amorphous In-Ga-Zn-O (In:Ga:Zn = 1:3:2), O atom (bonded to 1 In and 2 Ga; 3.63 Å from the defect) at interstitial H (charge -1; as H on metal; nearest metals Ga at 1.8 Å, In at 2.1 Å, Ga at 2.5 Å, Zn at 2.6 Å and Ga at 2.6 Å) | LAK on r2SCAN geometries (remark: such values missed their lab check; a learned potential made the glass; usually not the lowest form at this charge) | quadrupole coupling C_Q of ¹⁷O: 4.54 MHz
amorphous In-Zn oxide (In:Zn = 2:1), In atom (bonded to 5 O; to 6 O without the defect; 2.49 Å from the defect) at an O vacancy with one H 3.3 Å away (charge -1; as H on metal; the missing O was bonded to 3 In and 1 Zn; the metals nearest to the vacant site are In at 1.8 Å, In at 1.9 Å, In at 2.0 Å, In at 3.4 Å and In at 3.5 Å) | LAK on r2SCAN geometries (remark: such values missed their lab check, which had only other elements; a learned potential made the glass; metals trap two of the electrons, and in HSE06 such forms are almost never as stable as charge +1) | quadrupole coupling C_Q of ¹¹⁵In: 185 MHz
low quartz (O2Si), S–Zr defect pair (SO–ZrSi), charge +1, spin 1/2, about C1 symmetry, nucleus: O with 1 Si at 1.61 Å and 1 Zr at 1.94 Å, 2.82 Å from the atom with the most spin | r2SCAN on HSE06 geometries (remark: in a test radical the isotropic part was over 25% off the all-electron value) | isotropic ¹⁷O hyperfine coupling a: -17.7 MHz | axial ¹⁷O hyperfine coupling b (A∥ = a + 2b): -6.59 MHz
diamond-cubic Ge, Sb–vacancy defect pair (SbGe–VGe), at the measured lattice, charge -2, spin 1/2, about Cs symmetry, nucleus: Ge with 4 Ge at 2.45 to 2.46 Å, 4.28 Å from the atom with the most spin, mean of 2 alike | PBEsol on HSE06 geometries (remark: probably depends on the cell's size; the isotropic part lacks core polarization) | isotropic ⁷³Ge hyperfine coupling a: -3.08 MHz | axial ⁷³Ge hyperfine coupling b (A∥ = a + 2b): -1.04 MHz
W at the Σ5(001) twist GB in fcc Ir, with 1.35 solute atoms per square nanometre | r²SCAN (remark: this method missed its lab check) | segregation energy from its most stable site in bulk Ir (negative if bound) (most stable site): -0.21 eV
Sr-Ge codoped zincblende GaN with 16.7% and 16.7% of the cations replaced, respectively, 0 GPa, Ga32Sr8Ge8N48 quasirandom supercell, single configuration | HSE06 on r2SCAN+rVV10 geometries (remark: not checked against measurements) | energy relative to the wurtzite phase: 46.3 meV per formula unit
a-InZnO (In:Zn = 1:2), Zn atom (bonded to 3 O and 1 H; to 4 O without the defect; 1.80 Å from the defect) at an O vacancy holding two H (charge 0; as two H on metals; the missing O was bonded to 1 In and 3 Zn; nearest metals Zn at 1.9 Å, Zn at 2.0 Å, In at 2.1 Å, Zn at 2.7 Å and Zn at 2.9 Å) | HSE06 on r2SCAN geometries (remark: such values missed their lab check; a learned potential made the glass) | quadrupole coupling C_Q of ⁶⁷Zn: -29.6 MHz
H2O* + F* → HF* + OH* on Al/Cu-terminated η2-CuAl(001) (b < c < a setting) | rev-vdW-DF2 | O-H distance in the transition state (breaking bond): 3.73 Å | H-F distance in the transition state (forming bond): 0.96 Å | magnitude of the transition state's imaginary frequency (rigid slab): 254 cm-1 | net Bader charge on the adsorbate in the transition state: -0.99 e | zero-point correction to the forward barrier: -0.10 eV
sapphire (Al2O3), Ge–N defect pair (GeAl–NO), charge +1, spin 1/2, about C1 symmetry, nucleus: N with 1 Ge at 1.85 Å and 3 Al at 1.92 to 2.10 Å, part of the defect and with the most spin | DD-PBE0 on HSE06 geometries | isotropic ¹⁴N hyperfine coupling a: 24.2 MHz | axial ¹⁴N hyperfine coupling b (A∥ = a + 2b): 39.3 MHz | quadrupole coupling eQVzz/h of ¹⁴N: 5.46 MHz | net spin on the atom (in its Voronoi cell): 0.830 electrons
MgO in No. 225, Ga–Ti defect pair (GaMg–TiMg), charge -1, spin 1, about C2v symmetry, nucleus: Ti with 6 O at 2.16 to 2.28 Å, part of the defect and with the most spin | HSE (remark: transition-metal guests' couplings missed their lab check; the orbital term is left out, and may be large) | axial ⁴⁷Ti hyperfine coupling b (A∥ = a + 2b): -7.24 MHz
monoclinic HfO2, vacancy–H defect pair (V_Hf–H_i), total magnetic moment 1 μB for q = 0 and 0 μB for q = -1 | DD-r2SCAN (remark: such values missed their lab check) | vertical emission energy if radiative (electron capture at charge 0): 2.77 eV | vertical photoionization energy (electron release from charge -1): 5.92 eV
(100)-oriented LiF surface, ligand transfer F* + Sn(CH3)4 → CH3* + SnF(CH3)3, which hands CH3 to a top Li atom (originally bonded to 5 F), surface area of 1.18 nm² per cell | transition-state theory on rev-vdW-DF2//r2SCAN+rVV10 (remark: r2SCAN+rVV10 missed its lab check on barriers; a lower path may exist; the products lie above the transition state) | log10 of the rate constant of crossing the barrier in s⁻¹ (from the adsorbed state, 150 °C): -19.6 | log10 of the rate constant of crossing the barrier in s⁻¹ (from the adsorbed state, 250 °C): -13.5 | log10 of the rate constant of crossing the barrier in s⁻¹ (from the adsorbed state, 350 °C): -9.4